DFT results

crystal, space group, functional, result
triclinic C16H15N3, #2, r2SCAN+rVV10, elastic constant (C45) -1.9 GPa; elastic constant (C46) 0.7 GPa; elastic constant (C56) -2.1 GPa
triclinic AgCu2GeF8, #2, r2SCAN, elastic constant (C24) 11.5 GPa; elastic constant (C25) 0.8 GPa; elastic constant (C26) -3.3 GPa; elastic constant (C34) 10.6 GPa; elastic constant (C35) -4.7 GPa; elastic constant (C36) -5.1 GPa
monoclinic C8H6N3NaO2, #15, r2SCAN+rVV10, elastic constant (C44) 14.4 GPa; elastic constant (C55) 8.9 GPa; elastic constant (C66) 8.4 GPa; elastic constant (C15) -5.2 GPa; elastic constant (C25) 2.3 GPa; elastic constant (C35) -0.8 GPa
Rh2O3(II)-type Fe2O3, Pbcn, r2SCAN+U, elastic constant (C11) 332 GPa; elastic constant (C12) 162 GPa; elastic constant (C13) 153 GPa; elastic constant (C22) 363 GPa; elastic constant (C23) 131 GPa; elastic constant (C33) 345 GPa